osmium in P63/mmc, #194, free-standing (11-20) slab, 3.01 nm thick,, thickness of 22 atomic planes by PBEsol on rescaled r2SCAN geometries (remark: this method missed its lab check on elements' work functions) → work function Φ 4.86 eV
titanium disilicide in Cmcm, #63, freestanding 0.95-nm-diameter nanowire oriented along the [001] direction, 18-atom Ti6Si12 repeat unit, axial transport at 300 K by RPBE on rescaled r2SCAN geometries (remark: not checked against measurements; its moments gain little, and may vanish with more k-points) → ballistic Landauer conductance at μ − E_F = -0.2 eV 6.09 G₀, ballistic Landauer conductance at μ − E_F = -0.1 eV 4.87 G₀, ballistic Landauer conductance at μ − E_F = +0.1 eV 2.48 G₀, ballistic Landauer conductance at μ − E_F = +0.2 eV 4.55 G₀
cobalt disilicide in Fm-3m, #225, Zr on Si's site near Si on Co's site by PBEsol + defect scattering theory (remark: not checked against measurements) → residual resistivity per atomic percent in the dilute limit 18.9 μΩ cm per at.%
In-Ga-O in the amorphous phase (In:Ga at. ratio 1:2), In atom (bonded to 6 O; 3.06 Å from the defect) at interstitial H (charge -1; as a hydroxyl; nearest metals Ga at 2.5 Å, In at 2.7 Å, Ga at 2.8 Å, Ga at 3.0 Å and In at 3.1 Å) by LAK on r2SCAN geometries (remark: such values missed their lab check, which had only other elements; a learned potential made the glass; metals trap two of the electrons, and in HSE06 such forms are almost never as stable as charge +1; the sign means little, as η is near 1) → C_Q (e²qQ/h) of ¹¹⁵In 108 MHz
α-cristobalite SiO2(101) with 4.9 single silanols per nm², reaction Zr-O-H* + Zr(NMe2)4 → Zr-O-Zr(NMe2)3* + HNMe2 (next cycle's ligand exchange; following O-H* + ZrCl4 → O-ZrCl3* + HCl and then O-ZrCl3* + H2O → O-ZrCl2(OH)* + HCl and then O-ZrCl2(OH)* + H2O → O-ZrCl(OH)2* + HCl and then O-ZrCl(OH)2* + H2O → O-Zr(OH)3* + HCl; the grafted Zr is bonded to one O and one OH of the surface), 1.63 nm² cell by transition-state theory on r2SCAN+rVV10 (remark: this method missed its lab check on barriers; the products lie above the transition state) → base-10 log of the elementary-step rate constant, in s⁻¹, from the adsorbed initial state at 100 °C 10.7, base-10 log of the elementary-step rate constant, in s⁻¹, from the adsorbed initial state at 200 °C 11.0, base-10 log of the elementary-step rate constant, in s⁻¹, from the adsorbed initial state at 300 °C 11.2, base-10 log of the elementary-step rate constant, in s⁻¹, from the adsorbed initial state at 400 °C 11.3
Mo on Mo3Si(110), Si-terminated and precovered with 17.7 Si adatoms/nm², in-plane cell area 1.35 nm² by rev-vdW-DF2 (remark: the surface itself rearranges; an adsorbed state may be short-lived; the search may have missed a lower arrangement of the layer) → shortest Mo–Si bond length between adsorbate and surface 2.39 Å, d_min(Mo_ads-Mo_surf) 3.28 Å
tantalum mononitride in Fm-3m, #225, free-standing (110) slab, 0.78 nm thick,, thickness of 5 atomic planes by PBEsol on rescaled r2SCAN geometries (remark: this method missed its lab check on elements' work functions) → work function Φ 4.14 eV
bare Ir(111), loss peak (mostly the Si-H stretch of SiH2 bonded to three Ir; the lower in wavenumber of 2 such) in the infrared difference spectrum (after less before, reacting groups only, field normal to the surface, 20 cm-1 line width) of the step SiH3* → SiH2* + H* (earlier: SiH4 dissociates at its bond to H), 1.0 nm² cell by r2SCAN+rVV10 (remark: not checked against measurements; one H had left the Si atom beforehand, which the equation doesn't show; the product may have lower forms) → magnitude of the negative IR difference peak per cell, as the intensity of one line of equal height 3.2 km/mol